{"formula": "Ge(111) surface with each topmost Ge atom bonded to one H atom", "case": "etch step H(g) → H (on the site's own Ge), with the surface's Ge-Ge (the named bond) parted (the first reaction of H• near the Ge-Ge back bond of (*Ge)2GeH2; once the site has reacted with 1 H2), simulation cell of 1.25 nm²", "xc": "r²SCAN+rVV10", "zero-point vibrational energy (ZPVE) contribution to the reaction energy from isolated reactants to product [eV]": 0.19}
{"formula": "Si(111) surface with each topmost Si atom bonded to one H atom", "case": "etch step (*Si)SiBr3 + H(g) → *Si• + SiHBr3(g) (H• breaking the last Si-Si back bond), simulation cell of 1.15 nm²", "xc": "r²SCAN+rVV10", "zero-point contribution to ΔE_rxn from separated reactants to separated products [eV]": 0.21}
{"formula": "La2O3 glass", "case": "reaction La-O + H2O → La-OH + H-O of one molecule with one La-O bond, single site chosen for a low-energy product: bond length 2.39 Å, La under attack bound to 6 O, departing O bound to 3 La with angles of 105° and 106° to that bond", "xc": "r²SCAN+rVV10", "remark": "a learned potential made the glass; other bonds change too; the molecule falls apart with no barrier; the attacked bond doesn't fully break", "zero-point contribution to the energy of reaction (referenced to the isolated molecule and pristine glass) [eV]": 0.10}